DFT results

At the HSE06 level, a selenium substitutional on antimony (SeSb) (site 1 of 4) in AlIn3As2Sb2 (No. 8) (on 1 of 8 sublattice sites) (remark: doubtful: it includes the strain energy of another functional's geometry) shows a substitution energy of -0.15 eV.
At the PBEsol+DMFT level, Ni2NdP2 (100) (No. 139) (3.9-Å-thick slab) shows a largest lasting moment of a d shell in the paramagnet of 0.052 μB, a largest instantaneous moment of a d shell of 0.967 μB and a mass enhancement of the quasiparticles of 1.127.
According to PBEsol, ScYO4 (010) (No. 8) (8.9-Å-thick slab) has an ionization potential of 4.20 eV.
According to r²SCAN+D3(BJ), Br substituting for Se (site 1 of 5) in Sn3GeS3Se5 (Pm) (1 in 10) has a lattice constant a of 6.428 Å, a lattice constant b of 3.727 Å, a lattice constant c of 12.36 Å, a mean distance from the doped site to its 3 nearest neighbours of 2.865 Å and a change in volume per atom of 1.472 %.